DFT results

When In2PBr in R3m is calculated with PBE+D3(BJ), the lowest optical phonon frequency at Γ (imaginary shown as negative) is 19.90 1/cm.